rubidium samarium bismuth sulfide Rb$_4$Sm$_3$BiS$_8$ in R$\bar{3}$m by r2SCAN+rVV10 → conduction-band effective mass parallel to the ab plane 0.63 m₀, electron effective mass along c 0.76 m₀
K$_2$AmP$_4$O$_{12}$ in I$\bar{4}$ by r²SCAN → conduction-band effective mass parallel to the ab plane 0.50 m₀, electron effective mass along c 0.54 m₀
gadolinium bismuth tin oxide Gd$_3$BiSn$_4$O$_{14}$ in R$\bar{3}$m by r²SCAN → conduction-band effective mass parallel to the ab plane 0.66 m₀, electron effective mass along c 0.42 m₀
Hg2PuF8 in C2 by r²SCAN → effective mass of electrons along the crystallographic a axis 23 m₀, conduction-band effective mass along b 28 m₀, electron effective mass perpendicular to the ab plane 31 m₀